Calculated properties

Task: estimate the HSE06 result for the vacancy–fluorine complex (v_Al–F_O) in rhombohedral perovskite LaAlO3 (remark: a level of F_O–v_Al may be missing).
Answer: metastable (−/2−) defect level above the top of the valence band 0.87 eV and metastable (−/2−) defect level below the bottom of the conduction band 4.59 eV